Computed values

Formula  Space group  Case  Theory  Remark  Static ε_r  experimental value
tetragonal AlNaSe4Sn  I-4, No. 82  -  PBEsol  -  9.0  -
monoclinic ordered K1.5Rb0.5PdO2  Cm, No. 8  -  r2SCAN  -  9.0  -
BaAlGaSe4  Ama2  -1.5% uniaxial strain along [001]  r2SCAN  -  8.7  -
tetragonal CuKNa4O2Se  P4/mmm, No. 123  under uniaxial strain of +1.5% in the [001] direction  r2SCAN  -  7.7  -
cubic CdCl6Cs2Sr  Fm-3m, No. 225  +0.8% equibiaxial strain in (110)  r²SCAN+D4  -  10.5  -
tetragonal Li6S2Se  I4/mmm, No. 139  -  r2SCAN  -  7.4  -
trigonal F6HgRbSc  P312, No. 149  under uniaxial strain of -2.4% in the [11-20] direction  PBEsol  -  8.0  -
orthorhombic AtCl2Li3  Imm2, No. 44  -  r2SCAN  -  5.5  -
cubic platinum pernitride  Pa-3, No. 205  under uniaxial strain of -0.75% in the [001] direction  PBEsol  -  19.1  -
monoclinic Mg2OS3Zr  Cm, No. 8  -  PBEsol  -  13.5  -
monoclinic ordered Cs1.5K0.5AuAs0.5P0.5  Pm, No. 6  -2% equibiaxial strain in (001)  PBEsol  doubtful  13.7  -
monoclinic K3La3S3SeTe2  Cm, No. 8  -  PBEsol  -  13.1  -
monoclinic FO3SeY  P2_1/m, No. 11  +1.5% strain along [100], no Poisson relaxation  PBEsol  -  8.1  -
tetragonal O2SScY  P4mm, No. 99  -  r2SCAN  -  13.2  -
monoclinic gallium niobate  C2/m, No. 12  +1.5% equibiaxial strain in (001)  r2SCAN  -  17.6  -
trigonal Ba3HfO9PbSn  P3m1, No. 156  in the unit cell of Ba3HfTiSnO9  r2SCAN  -  20.6  -
SnZrSe4  I-4  -  PBEsol  doubtful  13.4  -
8H-SiC  P63mc  +1.5% uniaxial strain along [1-100]  r2SCAN  -  10.0  unstrained SiC (phase not stated): static permittivity = 9.8 (approximate)
monoclinic strontium scandate  P2_1/m, No. 11  -  PBEsol  -  16.2  -
orthorhombic K2PtS2  Cmc2_1, No. 36  at p = 2 GPa  PBEsol  -  8.4  -
monoclinic lithium triniobate  Cm, No. 8  -  r2SCAN  -  28.7  LiNb3O8 (P21/c): static permittivity = 34 (ceramic, at microwave frequency)
monoclinic ordered Na0.25Li0.75Cl0.5I0.5  C2, No. 5  -  r2SCAN  -  5.0  -
SbNO  P32  -  r2SCAN  -  9.1  -
tetragonal ordered Mg0.5Cd0.5Se  P-4m2, No. 115  -0.75% equibiaxial strain in (100)  PBEsol  -  8.8  -